Calculated properties

According to DFT (r2SCAN), hexagonal Ti6PdAs2 [P-62m] has a Ti 3d contribution to N(E_F) in states per eV per Ti atom of 1.08, a Pd 4d contribution to N(E_F) in states per eV per Pd atom of 0.15, an As 4s contribution to N(E_F) in states per eV per As atom of 0.006 and an As 4p contribution to N(E_F) in states per eV per As atom of 0.056.
At the DFT (r2SCAN) level, rhombohedral PdPt4Se8 [R-3m] shows an unscreened plasma energy of the conduction electrons of 2.69 eV, a minimum unscreened ħω_p over polarizations of 2.20 eV, an energy of the lowest-lying plasmon of 19.88 eV, a solar absorptance α_s (opaque) of 52 %, a visible light transmission (VLT) through a 10 nm film of 28 % and a width of the hyperbolic region of 0.00 eV.